Crystal	System	Functional	Remark	Result
transition state of the gas-phase oxygen transfer Pt(acac)2 + N2O → PtO(acac)2 + N2	singlet path; acac: acetylacetonate	ωB97X-D3(BJ)	-	r(N–O) for the bond being broken 1.66 Å; Mayer bond order for the N-O bond being cleaved 0.51; r(Pt–O) for the bond being formed 2.17 Å; MBO(Pt···O) for the bond being formed 0.53
transition state of the gas-phase oxygen transfer CuI + N₂O → CuOI + N₂	reaction path with 2S+1 = 1	ωB97X-D3(BJ)	spin-contaminated	r(N–O) for the bond being broken 1.66 Å; Mayer bond order for the N-O bond being cleaved 0.42; r(Cu–O) for the bond being formed 1.82 Å; MBO(Cu···O) for the bond being formed 0.87